DFT results

| Compound | Symmetry | Functional | ε2 at 0.5 eV excluding the intraband (Drude) term | ε2 at 0.75 eV excluding the intraband (Drude) term | ε2 at 1 eV excluding the intraband (Drude) term | ε2 at 1.25 eV excluding the intraband (Drude) term | ε2 at 1.5 eV excluding the intraband (Drude) term | ε2 at 2 eV excluding the intraband (Drude) term |
|---|---|---|---|---|---|---|---|---|
| Mg3PtAu2Ga3 | P-62m | DFT (r2SCAN) | 79 | 77 | 48 | 39 | 33 | 16 |